Simulation summary

Os(0001)/ML MoSSe (Se side down); r²SCAN+rVV10; unrelaxed work of separation W_sep: 1.195 J/m^2; out-of-plane spacing between the 2D layer and the electrode: 2.502 Å; contact work function: 5.516 eV; ΔE_vac on adding the sheet: -0.244 eV
interface between BaCr and a-Al2O3; r²SCAN with HSE06 band edges (remark: a learned potential made the glass; doubtful); p-type barrier height: 5.006 eV
Sc5Sn3 on 6H-SiC(0001); DFT-r2SCAN; interfacial energy γ: 1.60 J/m^2
Au(001) on top of La2SiO5(−101); r²SCAN+rVV10 (remark: this method failed a lab check: a work of adhesion's change between two substrates); separation work: 0.81 J/m^2; W_adh (upper limit 2 × metal surface energy): 0.81 J/m^2; Young contact angle θ_Y: 115 degrees
Fe3C(110)/SiC2N4(111) interface; r²SCAN+rVV10 with HSE06 band edges (remark: this method failed a lab check: a barrier's change between two metals on one substrate); n-type barrier height: 3.01 eV; p-type barrier height: 2.55 eV
interface between BeZr and a-HfO2; r²SCAN with HSE06 band edges (remark: a learned potential made the glass; doubtful); p-type barrier height: 4.394 eV
Re(0001) on AlN(10−10) (wurtzite structure); r²SCAN+rVV10; vertical distance across the interface: 2.19 Å
film of Cu2ZnSnS4(100) on cubic ZnS(100); r²SCAN+rVV10 with HSE06 band edges; valence band offset of Cu2ZnSnS4 with respect to ZnS: 0.95 eV; conduction band offset of Cu2ZnSnS4 with respect to ZnS: -1.13 eV